{"formula": "Rb3Mn2Cl7", "sg": "I4/mmm", "xc": "r²SCAN+rVV10", "net spin moment [μB per atom]": 0.00}
{"formula": "cubic Laves phase Ir2Yb", "xc": "PBE", "net spin moment [μB per atom]": 0.08}
{"formula": "orthorhombic F3Lu", "xc": "r²SCAN+rVV10", "net spin moment [μB per atom]": 0.00}
{"formula": "CFK3O3", "sg": "R-3c", "xc": "r2SCAN", "net spin moment [μB per atom]": 0.00}
{"formula": "La2LuMnO6", "sg": "P21/c", "xc": "PBE", "net spin moment [μB per atom]": 0.00}
{"formula": "B8MnV", "sg": "P2/m", "xc": "r2SCAN", "net spin moment [μB per atom]": 0.00}
{"formula": "MgPb5", "sg": "I4/m", "xc": "r2SCAN", "net spin moment [μB per atom]": 0.00}
{"formula": "Al8CaRe4", "sg": "I4/mmm", "xc": "r2SCAN", "net spin moment [μB per atom]": 0.00}
{"formula": "BeK4MgO12Si4", "sg": "I-4", "xc": "r2SCAN", "net spin moment [μB per atom]": 0.00}
{"formula": "BiLiO2", "sg": "I4mm", "xc": "r2SCAN", "net spin moment [μB per atom]": 0.00}
{"formula": "TiNiGa", "sg": "P63/mmc", "xc": "r2SCAN", "remark": "the magnetic order is undecided", "net spin moment [μB per atom]": 0.19}
{"formula": "AsBeNaPt2", "sg": "I4/mmm", "xc": "r²SCAN+rVV10", "net spin moment [μB per atom]": 0.00}
{"formula": "Ac4Mn3NiO12", "sg": "R-3", "xc": "r²SCAN+U", "net spin moment [μB per atom]": 0.65}
{"formula": "BCGd2Ru6", "sg": "Fm-3m", "xc": "r2SCAN", "net spin moment [μB per atom]": 1.41}
{"formula": "Ca2GaNi3", "sg": "C2/m", "xc": "r2SCAN", "net spin moment [μB per atom]": 0.00}
{"formula": "Au2LaSn", "sg": "R-3m", "xc": "r2SCAN", "net spin moment [μB per atom]": 0.00}
{"formula": "AsBr2Mg", "sg": "P-3m1", "xc": "r²SCAN+rVV10", "net spin moment [μB per atom]": 0.00}
{"formula": "GaI3", "sg": "I-42m", "xc": "r²SCAN+D4", "net spin moment [μB per atom]": 0.00}
{"formula": "KOCN", "sg": "Ima2", "xc": "r2SCAN", "net spin moment [μB per atom]": 0.00}
{"formula": "AlFeO5P", "sg": "P21/c", "xc": "r²SCAN+U", "remark": "the magnetic order is undecided", "net spin moment [μB per atom]": 0.00}
{"formula": "FeH3Lu", "sg": "Cmcm", "xc": "PBE", "net spin moment [μB per atom]": 0.00}
{"formula": "Al2CoZr4", "sg": "Cmmm", "xc": "r2SCAN", "net spin moment [μB per atom]": 0.18}
{"formula": "MnO7V6", "sg": "P-3m1", "xc": "r²SCAN+U", "net spin moment [μB per atom]": 0.00}
{"formula": "B3Cr4Re2", "sg": "I4/mcm", "xc": "r2SCAN", "net spin moment [μB per atom]": 0.00}